DFT results

Formula & Theory & Remark & Thermochemical threshold energy at 0 K [eV] \\
\hline
gas-phase dissociative electron attachment e⁻ + Zr(NH2)2(NMe2) → Zr(NH2)2 + NMe2⁻ & r²SCAN-D4//ωB97X-D3(BJ) & not checked against measurements; a ground state's spin is unsure & 3.49 \\